Calculated properties

GGA-PBE run on Rh2MnGe (I4/mmm) finished: largest atomic moment = 3.55 μB, magnetisation = 0.00 T, size of the spin polarisation at Fermi level = 0.0 %, lead of parallel spins over the best other order = -48 meV per magnetic atom; vs experiment: Rh2MnGe (L2_1, Fm-3m): saturation moment per atom = 1.07 μB
GGA-PBE run on B6 Ca1 Re2 (No. 71) finished: magnetic moment = 0.0 μB per atom
r²SCAN run on GdAu (Pmma) finished: density = 12.40 g/cm³, energy above competing phases = 37 meV/atom, cohesive energy = 4.57 eV/atom, states at Fermi level = 0.54 per eV per atom
r2SCAN+U run on molybdenum trioxide (No. 63) finished: magnetic moment = 0.0 μB per atom
HSE run on half-Heusler TiPdSn finished: formation energy = -0.7 eV per atom
HSE run on BiHgO2I (P21/m) finished: calculated band gap = 2.8 eV
GW (G₀W₀@r2SCAN) run on B1 K3 S3 (No. 160) finished: calculated band gap = 4.2 eV
r²SCAN run on As1 O11 P1 U2 (No. 119) finished: volume = 19 Å³ per atom
r2SCAN+rVV10 run on Sr2RhTaO6 (I4/m) finished: magnetic moment = 0.0 μB per atom
r²SCAN run on Ni3 O8 Os1 Zn2 (No. 166) finished: volume = 11 Å³ per atom
r²SCAN run on Ag2 Ba1 Ge1 Se4 (No. 23) finished: formation energy = -0.9 eV per atom
r2SCAN+U run on rock-salt cobalt(II) oxide finished: formation energy = -1.2 eV per atom; vs experiment: formation enthalpy = -237.9 kJ/mol (cubic, 298.15 K)